Task: estimate the r²SCAN+rVV10 result for a free-standing (111) film of 5 cation layers cut from monoclinic (P21/c) ZrO2 (with 2 × (O replaced by NH) on each face per 49 Å² cell) (remark: not checked against measurements; sensitive to the arrangement of H; the k-mesh can miss a band edge).
Answer: ionization energy averaged over both surfaces 6.08 eV, electron affinity referenced to the mean vacuum level of the two surfaces 2.00 eV and theoretical band gap (counting any surface states) 4.07 eV

Q: What does r²SCAN+rVV10 give for a free-standing (001) slab of polar orthorhombic (Pca21) HfO2 with 6 cation layers (polar axis c, in-plane lattice relaxed, with areas as cut, with 1 × (OH⁻ added on the positive face and H⁺ added on the negative face) per 26 Å² cell) (remark: not checked against measurements; sensitive to the arrangement of H; the k-mesh can miss a band edge)?
A: The IP of the P+ surface is 6.48 eV, the ionization potential (IP) of the negative polar face is 6.35 eV, the electron affinity χ of the positively poled surface is 2.46 eV, the electron affinity (negative polarization face) is 2.33 eV and the theoretical band gap (counting any surface states) is 4.02 eV.

Task: estimate the HSE06 on r²SCAN+rVV10 geometries result for a free-standing (011) slab of polar orthorhombic (Pca21) Hf0.5Zr0.5O2 with 8 cation layers (polar axis c, Hf and Zr in alternate planes, with 1 × (O replaced by N on the positive face and O replaced by F on the negative face) per 37 Å² cell) (remark: this method missed its lab check; the k-mesh can miss a band edge).
Answer: IE from the bulk valence band edge (P⁺ face) 7.09 eV and IP (bulk VBM, P⁻ surface) 7.22 eV